According to HSE06 on r2SCAN geometries, an O atom (bonded to 1 Ga and 2 Zn; 3.93 Å from the defect) at interstitial H (charge -1; as H on metal; nearest metals Zn at 1.7 Å, Zn at 1.7 Å, Ga at 2.8 Å, Zn at 3.4 Å and Ga at 3.5 Å) in amorphous InGaZnO4 (remark: such values missed their lab check; a learned potential made the glass; usually not the lowest form at this charge; includes a lasting rearrangement of the glass) has a C_Q(¹⁷O) of 4.65 MHz.